{"compound": "orthorhombic Ba3LaS4", "space_group": "Cmmm", "method": "r2SCAN+rVV10", "imaginary part of the interband dielectric function at 3 eV": 0.08, "imaginary part of the interband dielectric function at 5 eV": 4.3}
{"compound": "GdUTe4", "space_group": "Imm2", "method": "r2SCAN+rVV10", "average volume per atom [A^3/atom]": 30.8}
{"compound": "monoclinic Y6Sb2Te3Se", "space_group": "C2/m", "method": "r2SCAN+rVV10", "5s orbital population per Te atom (occupied states)": 1.6, "occupied Te 5s band centre relative to EF [eV]": -12.74, "5p orbital population per Te atom (occupied states)": 4.6, "occupied Te 5p band centre relative to EF [eV]": -4.39, "4p orbital population per Se atom (occupied states)": 4.6, "occupied Se 4p band centre relative to EF [eV]": -5.33}
{"compound": "rhombohedral MnIn5Br8", "space_group": "R3m", "method": "r2SCAN+U+rVV10", "mean Bader basin volume V_Bader of Mn [Å^3]": 14.8, "mean Bader basin volume V_Bader of In [Å^3]": 29.1, "mean Bader basin volume V_Bader of Br [Å^3]": 40.1}
{"compound": "tetragonal Ce4ThO10", "space_group": "I4/m", "method": "r2SCAN shifted to the HSE06 gap", "static index of refraction (electronic only)": 2.34, "clamped-ion dielectric permittivity ε(∞)": 5.45, "n(589 nm)": 2.46, "optical birefringence (λ → ∞)": 0.001, "optical birefringence at 589 nm": 0.001, "Abbe no.": 14}
{"compound": "BaPt2SnBi", "space_group": "P21/m", "method": "r2SCAN+rVV10", "absorption cross section per particle volume (C_abs/V) for a small sphere immersed in water, 400 to 700 nm [μm²/μm³]": 23, "absorption cross section per particle volume (C_abs/V) for a small sphere immersed in water, 700 to 1350 nm [μm²/μm³]": 5.5}
{"compound": "Ba2YbTaO6", "space_group": "Fm-3m", "method": "r2SCAN", "rate of change of the band gap with pressure [meV/GPa]": 7.2, "calculated band gap volume deformation potential [eV]": -1.12, "calculated dE_g^dir/d ln V [eV]": -1.13, "d ln μ/d ln V of the magnetic moment μ": 0.01, "bulk modulus [GPa]": 154}
{"compound": "tetragonal La2Ni2In", "space_group": "P4/mbm", "method": "r2SCAN", "mean Bader basin volume V_Bader of La [Å^3]": 22.6, "mean Bader basin volume V_Bader of Ni [Å^3]": 19.7, "mean Bader basin volume V_Bader of In [Å^3]": 28.3}